DFT results

crystal & space group & functional & heat of formation [eV/atom] \\
\hline
BiSbO$_{4}$ (bismuth antimonate) & Pnna, #52 & DFT-HSE06 & -1.34 \\
SrMg$_{8}$Cd$_{23}$Se$_{32}$ & P$\bar{4}$2m, #111 & HSEsol & -0.93 \\
Mg$_{2}$Ru$_{3}$O$_{8}$ & C2/m, #12 & DFT-r2SCAN & -1.64 \\
Sr$_{3}$Cu$_{4}$Zn$_{4}$ & Immm, #71 & r2SCAN+rVV10 & -0.09 \\